{"formula": "amorphous InGaZnO4 cooled from the melt at 270 K/ps", "case": "O atom (bonded to 1 In, 1 Ga and 1 Zn at 1.80 to 2.15 Å), defect-free, quenched sample 3", "xc": "HSE06 on r²SCAN geometries", "remark": "such values missed their lab check; a learned potential made the glass", "C_Q (e²qQ/h) of ¹⁷O [MHz]": 5.74}
{"formula": "amorphous oxide with a metal composition of In:Ga:Zn = 1:3:2", "case": "O atom (bonded to 2 Ga and 1 Zn; 3.31 Å from the defect) at interstitial H (charge -1; as a hydroxyl; nearest metals Ga at 2.3 Å, Zn at 2.5 Å, Ga at 2.8 Å, Zn at 2.8 Å and Ga at 2.9 Å)", "xc": "LAK on r²SCAN geometries", "remark": "such values missed their lab check; a learned potential made the glass; metals trap two of the electrons, and in HSE06 such forms are almost never as stable as charge +1", "C_Q (e²qQ/h) of ¹⁷O [MHz]": 5.52}